First-principles data

We ran PET-OMAD-S+D3(BJ) (machine-learned potential) on monoclinic Li2HgSnS3Te [Cm] and found that its formation energy from the elements is -0.73 eV atom⁻¹.
We ran PET-OMat-S (machine-learned potential) on BaRh2Zn [R3m] and found that its formation energy from the elements is -0.27 eV atom⁻¹.
When tetragonal ScPd4As2 [P42/mnm] is calculated with rMS-RPBEl (remark: doubtful: it includes the strain energy of another functional's geometry), the formation energy from the elements is -0.69 eV atom⁻¹.
We ran HSE06 hybrid DFT on VW8 [I4/mmm] (remark: doubtful: it includes the strain energy of another functional's geometry) and found that its formation energy from the elements is -0.05 eV atom⁻¹.
We ran BEEF-vdW on Zr6C3O2 [C2/m] (remark: doubtful: it includes the strain energy of another functional's geometry) and found that its formation energy from the elements is -1.57 eV atom⁻¹.
We ran vdW-DF2 on tetragonal Y2SiS [I41/amd] and found that its formation energy from the elements is -1.51 eV atom⁻¹.
We ran MS-PBEl on tetragonal Fr2PtH2 [I4/mmm] (remark: doubtful: it includes the strain energy of another functional's geometry) and found that its formation energy from the elements is -0.18 eV atom⁻¹.
We ran PET-OMat-S (machine-learned potential) on triclinic Fe2Co4Ni3Pd [P1] and found that its formation energy from the elements is 0.02 eV atom⁻¹.
When an atomically thin sheet of ordered PbS0.5Te0.125Se0.375 is calculated with r2SCAN meta-GGA, the formation energy from the elements is -0.55 eV atom⁻¹.
We ran PET-OMAD-S (machine-learned potential) on Mg3Zn2CdS3Se3 [Cm] and found that its formation energy from the elements is -0.99 eV atom⁻¹.
When monoclinic Mn2Fe3Pd [C2/m] is calculated with HSE06 hybrid DFT (remark: doubtful: it includes the strain energy of another functional's geometry), the formation energy from the elements is 0.39 eV atom⁻¹.
When monoclinic Sr4RhPt [C2/c] is calculated with vdW-DF2 (remark: doubtful: it includes the strain energy of another functional's geometry), the formation energy from the elements is -0.69 eV atom⁻¹.